Formula & Symmetry & Theory & Result \\
\hline
CuAuSeS3 & P21/m & DFT-r2SCAN & electron effective mass for density of states calculations 1.2 m_e; effective density of states in the conduction band at 300 K 3.3e+19 cm^-3; ΔE to next CB 0.70 eV; effective mass of a hole (m*$_{h}$) 1.0 m_e; effective hole mass for density of states calculations 2.5 m_e; effective valence band density of states (300 K) 1e+20 cm^-3 \\
Co$_{3}$Na$_{2}$O$_{6}$ & C2/m & r²SCAN+U & electron effective mass for density of states calculations 25 m_e; effective density of states in the conduction band at 300 K 3.1e+21 cm^-3; gap to the next-higher conduction band in the same spin channel 0.18 eV; effective mass of a hole (m*$_{h}$) 9.5 m_e; effective hole mass for density of states calculations 18 m_e; effective valence band density of states (300 K) 2e+21 cm^-3 \\
CdPbSrO$_{4}$ & P2/m & DFT-r2SCAN & electron effective mass for density of states calculations 0.28 m_e; effective density of states in the conduction band at 300 K 3.8e+18 cm^-3; ΔE to next CB 1.54 eV; effective mass of a hole (m*$_{h}$) 3.9 m_e; effective hole mass for density of states calculations 9.8 m_e; effective valence band density of states (300 K) 7.7e+20 cm^-3 \\
Ag$_{3}$SbBr$_{2}$F$_{6}$ & C2/m & DFT-r2SCAN & electron effective mass for density of states calculations 0.45 m_e; effective density of states in the conduction band at 300 K 7.6e+18 cm^-3; ΔE to next CB 2.33 eV; effective mass of a hole (m*$_{h}$) 1.4 m_e; effective hole mass for density of states calculations 2.0 m_e; effective valence band density of states (300 K) 7.1e+19 cm^-3 \\